Computed values

Si(100)-(2×1) with coadsorbed NH2 and H (one pair per dimer, all NH2 along one edge of the dimer row), band of the Si-N stretch of NH bonded to Hf and Si (one mode per cell) at the reacting site after the step N-H* + HfCl4 → N-HfCl3* + HCl, 1.2 nm² surface cell
functional: PBEsol
remark: the product may have lower forms
mean length of the stretching bonds: 1.742 Å

α-cristobalite SiO2(101) with 4.9 single silanols per nm², band of the Si-O stretch of O bonded to Hf and Si (mixed with the Hf-O stretch of O bonded to Hf and Si; one mode per cell) at the reacting site after the step Hf-O-H* + ZrCl4 → Hf-O-ZrCl3* + HCl (earlier: HfCl4 binds at O-H and loses Cl as HCl, then H2O replaces the grafted group's Cl with OH, releasing HCl (three times)), 1.6 nm² cell
functional: PBEsol
remark: the product may have lower forms
mean length of the stretching bonds: 1.626 Å

β-Si3N4(0001) with 6.0 NH2 and 6.0 NH per nm², band of the symmetric N-H stretch of weakly hydrogen-bonded NH2 bonded to Si (4 modes per cell) at the reacting site before the step N-MoF5* + N2H4 → N-MoF4(NHNH2)* + HF (earlier: MoF6 binds at N-H and loses F as HF; one surface proton had also moved), 1.5 nm² cell
functional: rev-vdW-DF2
mean length of the stretching bonds: 1.022 Å

hydroxylated monoclinic HfO2(-111) slab carrying 2.3 bridging and 2.3 terminal OH groups per square nanometer, band of the antisymmetric C-F stretch of CF bonded to C and two F (mixed with the skeletal bend at C bonded to C and three F; the higher in wavenumber of 2 such; one mode per cell) at the reacting site after the step OH* + CF3COOH → O2CCF3* + H2O, 1.3 nm² surface cell
functional: r2SCAN+rVV10
remark: the product may have lower forms
mean length of the stretching bonds: 1.331 Å
Cartesian force constant between the bond's two atoms (along the bond): 26.5 eV/Å²
share of the named motion in the band: 57 %

hydroxylated α-Al2O3(0001) surface with 15.3 bridging OH groups per nm², band of the Al-O stretch of OH bonded to two Al (mixed with the motion of the slab's own bonds; one mode per cell) at the reacting site after the step O-HfCl3* + H2O → O-HfCl2(OH)* + HCl (earlier: HfCl4 binds at O-H and loses Cl as HCl), 1.4 nm² surface cell
functional: rev-vdW-DF2
remark: the product may have lower forms
mean length of the stretching bonds: 1.811 Å

otherwise H-saturated Ge(110) surface, band of the Ge-Si stretch of SiH3 bonded to Ge (one mode per cell) at the reacting site after the step SiH4(g) → SiH3* + H* (at two bonded surface atoms (bare Ge and bare Ge)), 1.4 nm² surface cell
functional: r2SCAN+rVV10
remark: the product may have lower forms
mean length of the stretching bonds: 2.389 Å
Cartesian force constant between the bond's two atoms (along the bond): 8.1 eV/Å²

hydroxylated bixbyite In2O3(111) surface with 3.4 bridging OH/nm², band of the antisymmetric Hf-Cl stretch of Cl bonded to Hf (mixed with the skeletal bend at In bonded to six O; the higher in wavenumber of 2 such; one mode per cell) at the reacting site after the step O-H* + HfCl4 → O-HfCl3* + HCl, 1.8 nm² surface cell
functional: r2SCAN+rVV10
remark: the product may have lower forms
mean length of the stretching bonds: 2.353 Å
Cartesian force constant between the bond's two atoms (along the bond): 12.9 eV/Å²

bare Ru(0001), band of the Mo-O stretch of O bonded to Mo and Ru (one mode per cell) at the reacting site after the step MoO2Cl2 → MoOCl2* + O*, 1.0 nm² cell
functional: rev-vdW-DF2
remark: the product may have lower forms
mean length of the stretching bonds: 1.767 Å

4H-SiC(0001), with one H on each top Si atom, band of the Si-H stretch of SiH bonded to three C (3 modes per cell) at the reacting site after the step Si-H* + SiMe3(NMe2) → Si-SiMe3* + HNMe2, 1.0 nm² cell
functional: rev-vdW-DF2
remark: the product may have lower forms
mean length of the stretching bonds: 1.487 Å